V2MnSn5Si [C2]
functional: PET-OMat-S (machine-learned potential)
remark: doubtful: it relaxed to a cell whose proportions differ from the given one's by over 8%
arithmetic mean of the Voigt and Reuss shear moduli: 18.85 GPa
VRH Young's modulus: 50.01 GPa
frequency of the highest optical mode at Γ in the computed cell: 330.3 cm-1
Voigt-Reuss-Hill Poisson ratio ν_VRH: 0.327
polycrystalline longitudinal sound velocity: 3.167 km s⁻¹
S-wave velocity of the polycrystalline material: 1.607 km s⁻¹

RuTlOCl4, neutral ruthenium monovacancy (V_Ru) in a sheet, 28-atom cell, chemical potentials of the pure elements
functional: r²SCAN+SOC
energy of formation: 5.5 eV

orthorhombic Ba2SnBi2 [Cmc21, no. 36], (100) surface, film thickness 7.0 Å
functional: DFT-r2SCAN
remark: doubtful
EA: 2.6 eV

Hf3Ti2Pt3 [P63/mcm], neutral Hf interstitial, 32-atom cell, from the pure elements
functional: DFT-r2SCAN
energy of formation: 3.7 eV

monoclinic Cs2Tl3Br5 [C2/m, no. 12], substitutional zinc on the thallium site (Zn_Tl) (6-fold site), site fraction 1/9
functional: AM05
net spin magnetization integrated over the cell: 1 μ_B
largest atomic spin magnetic moment: 0.268 μ_B

tetragonal PdNiCu [I4mm, no. 107], (110) surface, film thickness 9.4 Å
functional: MACE-MPA-0 (machine-learned potential)
γ_surf: 1.6 J/m2

tetragonal LaYBC2 [I4mm, no. 107]
functional: DFT-PBEsol
density of states N(E) averaged over approximately E_F ± 0.4 eV: 0.293 states/eV per atom

scheelite LuPO4, neutral lutetium monovacancy (V_Lu), 24-atom cell, chemical potentials of the pure elements
functional: DFT-PBEsol
energy of formation: 14.3 eV

Cu2ZrS3 [C2/m], (001) surface, 12.8 Å film
functional: DFT-HSE06
γ_surf: 0.3 J/m2

Ca2RuSi2 [C2/m], (010) surface, 6.4 Å film
functional: r²SCAN+rVV10
remark: doubtful: it includes the strain energy of another functional's geometry
γ_surf: 1.5 J/m2

tetragonal SrMoF6 [I4/m, no. 87], (110) surface, film thickness 4.3 Å
functional: DFT-PBEsol
spin polarisation near the Fermi level: 100 %
largest atomic spin magnetic moment: 1.647 μ_B

tetragonal CrPdAu2 [P4/mmm, no. 123]
functional: DFT-r2SCAN
net spin moment: 1.1 μB/atom

triclinic CaTiPbO5 [P-1, no. 2]
functional: LDA+U
hole effective mass m_h* harmonically averaged over directions: 1.879 mₑ

cubic MgPtCu4 [F-43m, no. 216], neutral platinum monovacancy (V_Pt), 24-atom cell, chemical potentials of the pure elements
functional: BEEF-vdW
energy of formation: 2.1 eV

stishovite (SiO2) [P42/mnm], (101) surface, 9.0 Å film
functional: DFT-HSE06
EA: 2.0 eV
measured: SiO2 (phase not stated): electron affinity 0.9 eV

tetragonal HfZr2CN2 [I4/mmm, no. 139]
functional: PET-OMat-S (machine-learned potential)
V/N: 12 Å³ per atom

monoclinic Sc3Zn7Ga2 [C2/m, no. 12], (100) surface, film thickness 12.7 Å
functional: HSEsol
remark: doubtful: it includes the strain energy of another functional's geometry
γ_surf: 1.2 J/m2

rhombohedral CaHgI2 [R-3m, no. 166], (11-20) surface, film thickness 11.0 Å
functional: DFT-PBEsol
γ_surf: 0.2 J/m2

TiMn2S6, neutral Mn vacancy in a sheet, 27-atom cell
functional: DFT-HSE06
remark: doubtful
EA: 5.6 eV

CaMgS2 [Cmcm], (001) surface, 8.2 Å film
functional: PET-OMat-S (machine-learned potential)
γ_surf: 0.3 J/m2

orthorhombic Cd2Zn2SSe3 [Amm2, no. 38], neutral cadmium monovacancy (V_Cd), simulation box of 32 atoms
functional: DFT-HSE06
remark: doubtful: the moment doesn't fit the electron count, so bands are partly filled on this k-mesh
theoretical largest energy gap near the Fermi level: 1.464 eV
theoretical energy of the lowest unoccupied state relative to the highest occupied state: 0.000 eV
net spin magnetization integrated over the cell: 1.5 μ_B
largest atomic spin magnetic moment: 0.277 μ_B

hexagonal LaNi3Si2 [P63/mmc, no. 194], (10-10) surface, film thickness 3.4 Å
functional: DFT-r2SCAN
γ_surf: 2.0 J/m2

orthorhombic Zr3RhN [Cmcm, no. 63], (110) surface, film thickness 9.4 Å
functional: DFT-HSE06
theoretical E_g: 0.0 eV

orthorhombic Pd3Cu13 [Amm2, no. 38], neutral palladium-on-copper antisite defect (Pd_Cu) (site 6 of 7), Pd-rich environment, 32 atoms per supercell
functional: DFT-HSE06
remark: doubtful: it includes the strain energy of another functional's geometry
energy of formation: -0.2 eV

hexagonal Sr2NiCuSb2 [P-6m2, no. 187], substitutional cobalt on the nickel site (Co_Ni), site fraction 1/4
functional: DFT-r2SCAN
spin polarisation near the Fermi level: -19.70 %
net spin magnetization integrated over the cell: 2.393 μ_B
largest atomic spin magnetic moment: 1.947 μ_B

orthorhombic BeZn3S4 [Fmm2, no. 42]
functional: DFT-HSE06
remark: doubtful: a label or description may not fit the structure that was computed
a-axis length: 7.468 Å
unit-cell parameter b: 7.468 Å

trigonal TaMo5 [P-3m1, no. 164]
functional: rev-vdW-DF2
density of states N(E) averaged over approximately E_F ± 0.2 eV: 0.552 states/eV per atom

tetragonal Ta4RhCo [P4/mcc, no. 124], (101) surface, film thickness 5.8 Å
functional: DFT-PBEsol
density of states N(E) averaged over approximately E_F ± 0.2 eV: 1.111 states/eV per atom

monoclinic Mg3ZnO4 [Cm, no. 8], (010) surface, film thickness 4.9 Å
functional: HISS
ionization potential (IP): 7.0 eV

tetragonal scheelite BiVO4 [I41/a], (101) surface, 9.3 Å film
functional: DFT-r2SCAN
EA: 3.5 eV

orthorhombic Mg2CdS3 [Fdd2, no. 43], (010) surface, film thickness 18.1 Å
functional: DFT-HSE06
EA: 3.4 eV

Co3Pd [I4/mmm], (100) surface, 5.4 Å film
functional: DFT-HSE06
theoretical E_g: 0.0 eV